Simulation summary

Ti2Nb3Mo2 (C2/m) was studied in r²SCAN, where its Re(ε) at 633 nm equals -4.4 and its imaginary part of the dielectric constant at a wavelength of 633 nm equals 25.
Nb₁₆Li₁₅O₄₈ (R3, rhombohedral) was studied in r²SCAN, where its ρ equals 4.62 g/cc.
Within r²SCAN, SnZnBa (P4/nmm, tetragonal) is found to have a shear modulus μ of 21.6 GPa, a Young's modulus of 53.5 GPa, a Poisson's ratio of 0.24, a ρ of 5.82 g/cc, a bulk modulus under hydrostatic loading of 34.0 GPa and a Ranganathan–Ostoja-Starzewski anisotropy index of 0.50.
BiCa₃P (Pmmn, orthorhombic) was studied in r2SCAN+rVV10, where its Bader partial charge averaged over Ca sites equals 1.39 e, its Bader partial charge averaged over Bi sites equals -2.03 e and its Bader partial charge averaged over P sites equals -2.13 e.
La2Pd2Sn (P4/mbm) was studied in r²SCAN, where its E_f equals -0.95 eV/atom.
Within r²SCAN, CrV₅ (Cmmm, orthorhombic) is found to have a d ln M/d ln V of 9.92 and a bulk modulus under hydrostatic loading of 157 GPa.
Within r²SCAN, PtPdNiMn (Pmmm, orthorhombic) is found to have a 44 component of the elastic stiffness tensor in Voigt notation of 115 GPa, a 55 component of the elastic stiffness tensor in Voigt notation of 116 GPa and a 66 component of the elastic stiffness tensor in Voigt notation of 119 GPa.
Within r²SCAN, AlAu₂ (Pnma, orthorhombic) (remark: metallic, and in good metals electrons carry most of the heat) is found to have a K/μ of 3.71, a v_l of 3.62 km s⁻¹, a v_t of 1.61 km s⁻¹, an average sound speed v_avg of 1.82 km s⁻¹, a θ_Debye of 213 K and a minimal lattice thermal conductivity (k_min) of 0.59 W/m-K.
Cs3KOBr2 (Immm) was studied in r2SCAN+rVV10 shifted to the HSE06 gap, where its calculated E_onset − E_g equals 1.27 eV, its direct optical absorption onset E_onset at 10 μm⁻¹ equals 5.77 eV, its 589 nm absorption coefficient due to k-conserving transitions equals 0.14 per μm and its maximum theoretical PV efficiency for a 0.5-micrometer-thick absorber (direct absorption only) equals 6.7 %.
InZnPtRh (F4̄3m, cubic) was studied in r²SCAN, where its L* value equals 74, its a* value equals 4, its CIELAB b* equals 8 and its CIELAB chroma C* equals 9.
Within r2SCAN+U, CuAgF₃ (C2/c, monoclinic) is found to have a maximum sphere-projected spin moment of 0.79 μB and an E(best non-AM order) − E(best AM order) of -5.7 meV per magnetic atom.
Bi₂HgRb₄ (R3̄m, rhombohedral) was studied in r2SCAN shifted to the HSE06 gap + spin-orbit coupling, where its calculated E_onset − E_g equals 0.58 eV, its direct optical absorption onset E_onset at 10 μm⁻¹ equals 1.67 eV, its 589 nm absorption coefficient due to k-conserving transitions equals 12 per μm and its maximum theoretical PV efficiency for a 0.5-micrometer-thick absorber (direct absorption only) equals 11.7 %.
RhCo₄Fe₃ (P4/mmm, tetragonal) was studied in r2SCAN + spin-orbit coupling, where its MCA constant equals 0.29 MJ/m³, its MCA energy equals 0.025 meV per magnetic atom, its anisotropy field B_a equals 0.34 T, its magnetic hardness parameter √(K/(μ₀M_s²)) equals 0.28, its upper limit of the energy product equals 492 kJ/m³ and its spin-only saturation magnetization μ₀M_s equals 2.14 T.
Within r2SCAN+rVV10, TaMn₂Te₆ (C2/m, monoclinic) is found to have a per-atom electron population of the occupied Mn(3d) states of 5.5, a normalized first moment of the occupied Mn 3d projected density of states about E_F of -3.48 eV, a per-atom electron population of the occupied Ta(5d) states of 3.9, a normalized first moment of the occupied Ta 5d projected density of states about E_F of -2.98 eV, a per-atom electron population of the occupied Te(5s) states of 1.9 and a normalized first moment of the occupied Te 5s projected density of states about E_F of -11.40 eV.
Within r²SCAN, Rb₃InSi₅O₁₄H₂ (Cc, monoclinic) is found to have a bulk elastic modulus of 48 GPa.
Within r²SCAN, Ru₅Zr₃Si₂ (P4/mbm, tetragonal) is found to have an avg. Im ε_inter for λ from 800 to 2500 nm of 20.
Within r2SCAN+rVV10, Tm₅Sb₃ (Pnma, orthorhombic) is found to have a minimum thulium–antimony bond distance d_min of 2.94 Å.
RuScBiO₆ (P3̄1c, trigonal) was studied in r²SCAN, where its average volume per atom equals 12.5 A^3/atom.
Within r2SCAN+rVV10, ordered GaSe₀.₇₅S₀.₂₅ (P6₃mc, hexagonal) is found to have a bulk elastic modulus of 33 GPa.
SnGaInCa (Pmmm, orthorhombic) was studied in r²SCAN, where its reflectivity (450 nm) equals 76 %, its reflectivity (550 nm) equals 77 %, its reflectivity (633 nm) equals 79 % and its reflectivity (650 nm) equals 79 %.
Within r2SCAN+rVV10, C₁₇H₁₈O₄ (Cc, monoclinic) is found to have a Bader partial charge averaged over C sites of 0.19 e, a Bader partial charge averaged over H sites of 0.08 e and a Bader partial charge averaged over O sites of -1.17 e.
Within HSE06, U₃ThTl₂O₁₂ (R3̄m, rhombohedral) is found to have a calculated minimum direct energy gap of 3.84 eV, a calculated E_g (with SOC) of 3.23 eV and a calculated SOC-corrected minimum direct gap of 3.34 eV.
Within r2SCAN+rVV10, C₁₃H₁₂Br₂N₂Zn (P1̄, triclinic) is found to have an electron band mass of 10.00 mₑ.
Os₄SrSb₁₂ (Im3̄, cubic) was studied in r²SCAN, where its average volume per atom equals 24.3 A^3/atom.